{"compound": "ZrHf2NbN4", "space_group": "Cmmm", "method": "GGA-PBE", "density of states within about 0.2 eV of the Fermi level [states/eV per atom]": 0.363}
{"compound": "HgS", "space_group": "P3121", "method": "optB88-vdW", "density of states within about 0.2 eV of the Fermi level [states/eV per atom]": 0.390}
{"compound": "PtSi4TiZr2", "space_group": "Pm", "system": "-3% biaxial strain in the (001) plane, other dimensions held", "method": "LAK", "remark": "doubtful: the average over energy may be far from the value at the Fermi level itself, and can even change the other way", "density of states within about 0.2 eV of the Fermi level [states/eV per atom]": 0.377}
{"compound": "Co2Fe2Mn", "space_group": "Fmmm", "system": "-3% biaxial strain in the (001) plane", "method": "GGA-PBE", "density of states within about 0.2 eV of the Fermi level [states/eV per atom]": 1.322, "spin polarisation near the Fermi level [%]": -16.52, "largest spin moment on one atom [μB]": 2.235, "mean in-plane stress, positive in tension [GPa]": -13.97}
{"compound": "TiOCl", "system": "sheet, -2.4% biaxial strain in its plane", "method": "GGA-PBE", "density of states within about 0.2 eV of the Fermi level [states/eV per atom]": 0.474}
{"compound": "ordered Cu3Sn0.5Ge0.5", "space_group": "Pmm2", "method": "GGA-PBE", "density of states within about 0.2 eV of the Fermi level [states/eV per atom]": 0.272}
{"compound": "GePdPt3Si3", "space_group": "Pm", "method": "GGA-PBEsol", "density of states within about 0.2 eV of the Fermi level [states/eV per atom]": 0.249}
{"compound": "AlBBiPd6", "space_group": "P-6", "system": "-3.6% uniaxial strain along [0001]", "method": "r2SCAN meta-GGA", "density of states within about 0.2 eV of the Fermi level [states/eV per atom]": 0.304, "energy relative to the unstrained cell [meV/atom]": 8.041, "uniaxial stress, positive in tension [GPa]": -4.912}